DFT results

At the r2SCAN meta-GGA level, Ta<sub>2</sub>Nb<sub>2</sub>C<sub>3</sub> in No. 12 shows a principal component of the electric field gradient at the tantalum site of 9.63 ×10²¹ V/m², an electric field gradient asymmetry η at the tantalum nucleus of 0.20, a Ta quadrupolar coupling constant C<sub>Q</sub> (absolute value) of 738 MHz, a highest Ta NQR frequency of 158 MHz, a principal component of the electric field gradient at the niobium site of -4.89 ×10²¹ V/m² and an electric field gradient asymmetry η at the niobium nucleus of 0.12.
According to r²SCAN+rVV10, C<sub>8</sub>H<sub>18</sub>MnN<sub>16</sub>O<sub>6</sub> in No. 2 has a C45 of -0.5 GPa, a C46 of 0.5 GPa and a C56 of -0.2 GPa.
At the r²SCAN+rVV10 level, BaCaPtAl in No. 160 shows a bare plasma frequency ω<sub>pl</sub> of 3.20 eV, a Fermi velocity v<sub>F</sub> (rms) of 4.30 ×10⁵ m/s, an interconnect figure of merit ρλ of 23.2 ×10⁻¹⁶ Ω m², a lowest Drude plasma frequency of 1.86 eV, a max. plasma freq. of 3.70 eV and a ρλ product along the best axis of 18.0 ×10⁻¹⁶ Ω m².
At the HSE06 hybrid DFT level, Cs<sub>2</sub>RbCrCl<sub>6</sub> in No. 225 shows a largest magnitude of the magnetisation integrated over one Cr-centred atomic sphere of 2.75 μ_B.
According to r2SCAN meta-GGA, Y<sub>4</sub>IrSi<sub>3</sub> in No. 25 has a ρλ product along the least favorable axis of 51.3 ×10⁻¹⁶ Ω m² and a spin polarisation of the current of 13 %.
At the r²SCAN+rVV10 level, Ta<sub>2</sub>PtS<sub>7</sub> in No. 12 shows a bulk modulus B<sub>0</sub> of 38 GPa.
According to r2SCAN meta-GGA, ZnGa<sub>6</sub>Al<sub>12</sub> in No. 148 has a ⟨V<sub>Bader</sub>⟩(Zn) of 17.9 Å^3, a ⟨V<sub>Bader</sub>⟩(Ga) of 20.6 Å^3 and a ⟨V<sub>Bader</sub>⟩(Al) of 15.7 Å^3.
According to r2SCAN meta-GGA, Sc<sub>2</sub>CBi in No. 194 has a bulk modulus B<sub>0</sub> of 97 GPa.
At the r²SCAN+rVV10 level, LiScGeSe<sub>3</sub> in No. 11 shows a cell volume per atom of 22.1 A^3/atom.
According to r²SCAN+rVV10, NaAuSiH6 in P1 has an electron band mass of 0.54 m0.
At the HSE06 hybrid DFT level, KHfPS<sub>5</sub> in No. 12 shows a calculated E<sub>g</sub> (direct) of 3.11 eV, a bandgap calculated with spin–orbit coupling (SOC) of 2.96 eV and a calculated spin-orbit-corrected direct band-gap energy of 3.12 eV.
According to r2SCAN meta-GGA, the 119Sn Mössbauer spectrum of MoSnSb in Fddd has a Sn isomer shift δ (vs. CaSnO<sub>3</sub> or SnO<sub>2</sub>) of 2.07 mm/s, a Sn quadrupole splitting of -1.09 mm/s, a principal component of the electric field gradient at the tin site of 11.5 ×10²¹ V/m² and an electric field gradient asymmetry η at the tin nucleus of 0.97.